Simulation summary

bare Si(100), with buckled dimers (p(2×2)) versus dried amorphous SiO2, with strained, exposed Si and 1.4 free OH per nm², initial uptake of SiH4 with no inhibitor, precursor at 10 Pa / transition-state theory on rev-vdW-DF2//r²SCAN+rVV10 (no better than guessing on published processes) (remark: this method missed its lab check on sticking probabilities; first steps on ideal surfaces, not a film's selectivity; one patch of a glass that a learned potential made; the limits are for a further step that takes 1 s or no time; the slab has a lower form; this approach missed its lab check on selectivity) / lower limit of log10 of the uptake rate on bare Si over that on dried SiO2 (400 °C) 1.8 / lower limit of log10 of the uptake rate on bare Si over that on dried SiO2 (500 °C) 1.3 / lower limit of log10 of the uptake rate on bare Si over that on dried SiO2 (600 °C) 0.0 / upper limit of log10 of the uptake rate on bare Si over that on dried SiO2 (400 °C) 4.0 / upper limit of log10 of the uptake rate on bare Si over that on dried SiO2 (500 °C) 4.9 / upper limit of log10 of the uptake rate on bare Si over that on dried SiO2 (600 °C) 6.2
cation–anion co-doped tetragonal Hf0.5Zr0.5O2 (P42/nmc) with V on 6.25% of cation sites and N on 3.12% of anion sites, stress-free, one quasi-random Hf15Zr15V2O62N2 cell / r²SCAN+rVV10 (remark: not checked against measurements; the cell is held, and may deform if free) / mean optical permittivity 5.13
aqueous reaction of the HF2⁻ ion with ZrF3-NHZr(OH)3 (a model cluster for the oxidised surface of zirconium nitride) that breaks the Zr–N bond, 3 further explicit waters, etchant at 1 mol/L, a path on which the metal first binds the new group / ωB97M-V/C-PCM//B3LYP-D4 (remark: this method missed its lab check; includes the metal's uptake of water; the metal may hold too few waters; forms with a further bridge, which can be much lower, were left out) / Gibbs energy of the product complex relative to the separated reactants (25 °C) -365.3 kJ/mol
tetragonal (P42/nmc) Hf0.5Zr0.5O2:Ga with Ga at a cation-site fraction of 12.5% and compensating V_O at an O-site fraction of 3.12%, clamped to the polar phase's (001) plane at 0% biaxial strain, in its own lowest orientation, one quasi-random Hf14Zr14Ga4O62 cell / HSE06 on r²SCAN+rVV10 geometries (remark: not checked against measurements; the tetragonal cell is distorted, and is tetragonal only on average) / calculated band gap (counting any defect levels) 5.40 eV
NH2/NH3-terminated AlN(0001), with NH2 on 3/4 and NH3 on 1/4 of the topmost Al atoms, reaction N-H* + MoCl5 → N-MoCl4* + HCl, 1.00 nm² cell / r²SCAN+rVV10 (remark: other bonds change too; the polar slab has an unscreened field) / length of the new Mo-N bond in the product 1.74 Å
O diffusion into the Si-terminated NiSi2(111) surface, 2.0 O atoms/nm², from its most stable site on the surface to that up to 2.58 Å deep / r²SCAN+rVV10 on rescaled rev-vdW-DF2 geometries (remark: not checked against measurements) / overall barrier (without zero-point energy) 2.08 eV
gas-phase dissociative ionization e⁻ + nacnac → CH3NCCHC(CH3)NCH3 + CH3⁺ + 2 e⁻, parent molecule: the neutral radical of the N,N'-dimethyl-2,4-pentanediiminato ligand / B2GP-PLYP-D3(BJ)//ωB97X-D3(BJ) (remark: not checked against measurements; spin-contaminated) / thermochemical threshold energy at 0 K 11.23 eV
diamond cubic Si, complex formed by Ni at an interstitial site and a substitutional B impurity, net spin 1 μB at charge 0 and 0 μB at charge -1 / HSE06 + one-dimensional multiphonon theory (remark: from an extrapolated curve; other routes probably dominate; such values missed their lab check badly, and real capture can be far faster) / direct multiphonon capture cross-section at 300 K (hole capture at charge -1) 1.4e-16 cm² / direct multiphonon capture cross-section at 150 K (hole capture at charge -1) 1e-17 cm² / direct multiphonon capture cross-section at 450 K (hole capture at charge -1) 6.2e-16 cm² / direct multiphonon capture coefficient at 300 K (hole capture at charge -1) 2.2e-09 cm³/s / activation energy of the capture cross-section near 300 K (hole capture at charge -1) 0.10 eV
bare Mo(110), reaction AlMe3 → AlMe2* + Me* (AlMe3 = trimethylaluminium), 1.12 nm² cell, gas at 10 Pa / transition-state theory on rev-vdW-DF2//r²SCAN+rVV10 (remark: this method missed its lab check on sticking probabilities; a lower path may exist; a lower, reacted state exists) / log10 of the net rate per site in s⁻¹, ignoring competing reactions (150 °C) 4.5 / log10 of the net rate per site in s⁻¹, ignoring competing reactions (250 °C) 4.4 / log10 of the net rate per site in s⁻¹, ignoring competing reactions (350 °C) 4.3 / log10 of the net rate per site in s⁻¹, ignoring competing reactions (450 °C) 2.3
Cl on O's site in a stack of monoclinic ZrO2(010) between TiN(001) electrodes with 5.5 more O per nm², 2.1 Å from the electrode's outer plane at interface 1, at a site bonded to 1 Ti + 2 Zr, 9.2×10¹³ per cm² / HSE (remark: one site in one model; only its sign was checked against measurements) / shift of the electron barrier (positive if the effective work function rises) -0.06 eV
WOF3 + F⁺ + 2e⁻ channel in the electron ionization of gas-phase WOF4 / PBE0-D3(BJ)//ωB97X-D3(BJ) (remark: not checked against measurements) / thermochemical threshold energy at 0 K 22.88 eV
cation-codoped polar orthorhombic HfO2 containing Gd (3.12% of cation sites) and Nb (3.12% of cation sites), stress-free, one quasi-random Hf30GdNbO64 cell, uniform polarization reversal with oxygen crossing the cation planes, through Pbcm / GGA-PBEsol (remark: not checked against measurements) / switching barrier 161.1 meV per formula unit / energy of the reversed state relative to the start, with the dopants left in place 0.5 meV per formula unit / spontaneous polarization (half the charge switched along c) 67.6 μC/cm²
the reaction SiHI2* → SiHI* + I* on Si-terminated C49-TiSi2(021) (axes a < c < b) / r²SCAN+rVV10//rev-vdW-DF2 (remark: not checked against measurements; the surface itself rearranges) / reaction energy (each species adsorbed separately) -0.71 eV
zinc-blende GeSi [F-43m], La on Ge's site, with the pure elements as reservoirs / r²SCAN with HSE06 band edges (remark: not converged with the cell's size; not checked against measurements) / formation energy with Fermi level in mid gap 2.35 eV / most stable charge with Fermi level in mid gap -1 e
monoclinic (P21/c) ZrO2 with Al on 6.25% of the cation sites, compensating vacancies on 1.56% of the O sites and uncompensated vacancies on 3.12% of the O sites, stress-free, one quasi-random Zr30Al2O61 cell / r²SCAN (remark: not checked against measurements) / energy relative to the polar Pca21 phase -11.2 meV per formula unit
gaseous AlH3(SMe2)⁻, doublet, in loosely held pieces, anion of: (dimethyl sulfide)trihydridoaluminium / ωB97X-D3(BJ) / Hirshfeld charge on the Al atom 0.15 e / Hirshfeld spin population on the Al atom 0.00
insertion reaction AlH(CH3)2 + SiF2 → AlH(SiF2CH3)(CH3) in the gas phase / collision theory for hard spheres 5 Å across (remark: not checked against measurements; no saddle was found, and the real rate may be far lower; one step's saddle wasn't found in DFT; may be far slower at low pressure) / log10 of an upper bound on the rate constant in cm³ molecule⁻¹ s⁻¹ (100 °C, high-pressure limit) -9.4 / log10 of an upper bound on the rate constant in cm³ molecule⁻¹ s⁻¹ (200 °C, high-pressure limit) -9.3 / log10 of an upper bound on the rate constant in cm³ molecule⁻¹ s⁻¹ (300 °C, high-pressure limit) -9.3 / log10 of an upper bound on the rate constant in cm³ molecule⁻¹ s⁻¹ (400 °C, high-pressure limit) -9.3
Ru(0001) (clean surface), O atom (bonded to H and C, and to Ru of the surface) of intact adsorbed CF3COOH, coverage 0.99 per nm² / r²SCAN+rVV10 / bond length O-H 0.97 Å / bond length O-C 1.49 Å / bond length O-Ru (to the surface) 2.20 Å / height above the adsorbate-free surface's top heavy atom 2.1 Å
pristine TiN(100), reaction [C6H6N]* + Ru(dmbd)(CO)3 → [C6H6N]Ru(dmbd)(CO)2* + CO (Ru(dmbd)(CO)3 = tricarbonyl(2,3-dimethylbutadiene)ruthenium) at a full inhibitor layer of aniline (bound by aniline → C6H6N* + ½ H2; 4.5 per nm²), less one molecule per cell,, 1.78 nm² cell, gas at 10 Pa / transition-state theory on rev-vdW-DF2//r²SCAN+rVV10 (remark: not checked against measurements; an unconfirmed saddle; with estimated vibrations) / log10 of the net rate per site in s⁻¹, ignoring competing reactions (150 °C) -27.4 / log10 of the net rate per site in s⁻¹, ignoring competing reactions (250 °C) -22.7 / log10 of the net rate per site in s⁻¹, ignoring competing reactions (350 °C) -19.5
AlTiAu2 [Fm-3m], r2SCAN structure / r²SCAN (remark: the lattice has imaginary phonons at 295 K in one or more functionals) / ballistic conductance per area (across the (001) plane) 0.536 ×10¹⁵ S/m² / ballistic conductance per area (across the (110) plane) 0.554 ×10¹⁵ S/m² / ballistic conductance per area (across the (111) plane) 0.590 ×10¹⁵ S/m²
free pair of neutral rubidium and mercury atoms, lowest electronic state found, spin-unrestricted / scalar-relativistic r²SCAN / expectation value of S² (2.4 Å apart) 0.75 / expectation value of S² (2.6 Å apart) 0.75 / expectation value of S² (2.8 Å apart) 0.75 / expectation value of S² (3 Å apart) 0.75 / expectation value of S² (3.25 Å apart) 0.75 / expectation value of S² (3.5 Å apart) 0.75
vacant O site at the 180° domain wall lying in the (010) plane of the polar o-phase (Pca2₁) of Hf0.5Zr0.5O2, with the tetragonal pattern kept and the polar layers in register, cations ordered in planes that alternate along c, charge 0, defect at (0.25, 0.25, 0.25) of the non-polar parent's cell, 4-fold O site, one defect per 53 Å² of wall / r²SCAN+rVV10 (remark: not checked against measurements) / binding energy to the wall (positive if they attract) -0.002 eV / size of its energy difference between the two domains 0.026 eV
the gas-phase ion-pair formation e⁻ + IrOI → IrO⁺ + I⁻ + e⁻ / r²SCAN-D4//ωB97X-D3(BJ) (remark: not checked against measurements; a ground state's spin is unsure) / thermochemical threshold energy at 0 K 9.24 eV
Ba3Pt4Al4 [Cmcm], r2SCAN structure, axes b < a < c / HSE06 + Boltzmann transport with a constant mean free path (remark: not checked against measurements) / transverse orbital magnetoresistance Δρ/ρ (averaged over three axes, with field times mean free path at 100 T nm) 4.2 % / transverse orbital magnetoresistance Δρ/ρ (averaged over three axes, with field times mean free path at 1000 T nm) 78 % / longitudinal orbital magnetoresistance Δρ/ρ (averaged over three axes, with field times mean free path at 100 T nm) 1.8 % / longitudinal orbital magnetoresistance Δρ/ρ (averaged over three axes, with field times mean free path at 1000 T nm) 26 %
gas-phase dissociative ionization e⁻ + Al(nBu)Cl2 → Al(nBu)Cl + Cl⁺ + 2 e⁻ / r²SCAN-D4//ωB97X-D3(BJ) (remark: not checked against measurements) / thermochemical threshold energy at 0 K 18.07 eV
Al0.67Sc0.33N (wurtzite), Ga content 16.7% of cation sites, (0001) film at +1% biaxial strain, one quasi-random Al24Sc16Ga8N48 cell, uniform polarization reversal through the layered hexagonal structure / GGA-PBEsol (remark: not checked against measurements) / switching barrier 172.2 meV per formula unit / energy of the reversed state relative to the start, with the dopants left in place 2.3 meV per formula unit
HfO2 [Pca21], Al on Hf's site next to Si on Hf's site, charge -3, C1 symmetry, local vibrational mode: the 2nd highest of 2 / PBEsol at r²SCAN's lattice (remark: its lab check passed, but had no case like this; may lie within the host's longitudinal optical band) / harmonic wavenumber 769 cm-1
I transfer from adsorbed Al(N(CH3)2)2I to the Al-terminated θ-CuAl2(001) surface (leaving adsorbed Al(N(CH3)2)2) / harmonic transition-state theory on r²SCAN+rVV10//rev-vdW-DF2 (remark: the same calculation in rev-vdW-DF2 missed its lab check on barriers) / log10 of the forward rate constant in s⁻¹ (200 °C) 3.8 / log10 of the forward rate constant in s⁻¹ (300 °C) 5.3 / log10 of the forward rate constant in s⁻¹ (400 °C) 6.4 / log10 of the backward rate constant in s⁻¹ (300 °C, per site at unit coverages) 8.2 / log10 of the reaction probability per collision from the gas (300 °C) 0.0
bare Cu(111) slab, hydridodimethylaluminium adsorbed, 0.88 nm² cell / r²SCAN+rVV10 / molecular adsorption energy (negative if bound) -1.75 eV
CO on the fluorinated (111) surface of bixbyite Y2O3 carrying 3.1 bridging F atoms per nm², coverage 0.52 per nm², intact / RPBE-D3//r²SCAN+rVV10 (remark: not checked against measurements) / adsorption energy (negative if bound) -0.35 eV
CH3NH/PtSi(011), Si-terminated, axes b < a < c / optB88-vdW//rev-vdW-DF2 (remark: the same calculation in rev-vdW-DF2 missed its lab check) / formation energy (against CH4(g), NH3(g) and H2(g)) -0.37 eV
one H2 molecule on free-standing monolayer 1H-MoS2 with two S vacancies, one in each face and as close as they can be, dissociated and chemisorbed / r²SCAN+rVV10 (remark: one such state, which may not be the lowest) / distance of its centre of mass from the sheet's mid-plane 0.00 Å / lateral distance of its centre of mass from the defect's centre 0.01 Å / Bader charge of the molecule's atoms together -0.80 e / shortest distance from the molecule's H to the sheet's Mo 1.98 Å / H-H distance between the molecule's formerly bonded atoms 1.998 Å / largest displacement of an atom of the sheet 0.17 Å